Computed values

We ran LDA (VWN) on a sheet of HgZnBr4 and found that its computed band gap is 1.89 eV. When ordered InSb<sub>0.8</sub>As<sub>0.2</sub> [R3m] is calculated with PBE+D3(BJ), the volume is 34.0 Å³/atom. When Co (Fm-3m) is measured, the Debye temperature is 410 K (cubic). When Co (cobalt metal) [Fm-3m] is calculated with GGA-PBE, the elastic Debye temperature is 500.5 K. We ran r²SCAN on CrZr<sub>2</sub>N [P6<sub>3</sub>/mmc] (remark: doubtful: it includes the strain energy of another functional's geometry) and found that its formation energy is -0.76 eV/atom. We ran GGA-PBEsol on MnSc<sub>2</sub>SiN<sub>4</sub> [P-6m2] and found that its formation energy is -0.90 eV/atom. When CuHP<sub>2</sub>O<sub>6</sub> [R32] is calculated with GGA-PBEsol, the formation energy is -1.12 eV/atom. We ran r²SCAN on ZrMoO2 [P-6] and found that its density of states within about 0.4 eV of the Fermi level is 0.582 states/eV per atom. When ScVAs3I3 [Pm] (+1.2% biaxial strain in the (001) plane) is calculated with PBE+D3(BJ), the longest distance from V to its first shell of neighbours is 3.005 Å and the strain normal to the (001) plane is -1.065 %.